{"compound": "ordered Mg0.25Cd0.5Zn0.25Se", "space_group": "No. 82", "system": "(001)-oriented surface, top layer Cd (out of MgCd), then 2 Se, from the bulk band edges", "method": "hybrid DFT (HSE06)", "EA [eV]": 3.8}
{"compound": "Hf3O3N2", "space_group": "No. 63", "system": "Al incorporated on the Hf sublattice, Wyckoff 4c, x = 0, y = 0.19, z = 0.25", "method": "r²SCAN with HSE06 band edges", "remark": "further charges may be stable", "no. of unpaired electrons for defect charge 0": 1, "no. of unpaired electrons for defect charge -1": 0.00}
{"compound": "Zr0.1Hf0.9O2", "space_group": "No. 14", "system": "random solid solution", "method": "DFT (r2SCAN)", "V/N [A^3/atom]": 12}
{"compound": "TbCsS2", "space_group": "No. 166", "system": "(10-14)-oriented surface, top layer S, then CsTb", "method": "r²SCAN+rVV10", "remark": "4f levels left out", "energy of occupied surface states above the valence band maximum [eV]": 0.14, "mean in-plane tensile surface stress [N/m]": 0.5}
{"compound": "WMoSe2S2", "space_group": "P-6m2", "system": "Re on W's site", "method": "r²SCAN+rVV10 with HSE06 band edges", "(+1/0) donor level above the valence band [eV]": 0.81, "(+1/0) donor level below the conduction band [eV]": 0.44}
{"compound": "InCuS2", "space_group": "No. 33", "system": "(010)-oriented surface, top layer S, then CuIn", "method": "DFT (r2SCAN)", "mean in-plane tensile surface stress [N/m]": 0.1}
{"compound": "Mg0.75Cr0.25O", "space_group": "Fm-3m", "system": "random alloy", "method": "DFT (r2SCAN)", "remark": "The cell didn't keep the structure that is given, since it was strained by 5%, so its values are those of a distorted form", "heat of formation [eV per atom]": -2.6}
{"compound": "CuGa2O10Se3", "space_group": "No. 53", "system": "neutral vacancy on the Cu sublattice, Cu-rich conditions", "method": "DFT (r2SCAN)", "formation energy before relaxation [eV]": 3.79}